| Crystal | System | Theory | Remark | Transition-state energy relative to the gas-phase reactant [eV] |
|---|---|---|---|---|
| reaction MoO2(acac)2* → MoO(acac)2* + O* on Mo(321) precovered with 5.4 CH3 per nm² | 1.67 nm² cell, acac: acetylacetonate | rev-vdW-DF2 | this method missed its lab check on clean surfaces' barriers; the barrier may be far too high, as the path may not begin at the reactant's lowest pose; the layer rearranges into a higher form than its reference, and a lower one may exist; the search may have missed a lower arrangement of the layer | -3.24 |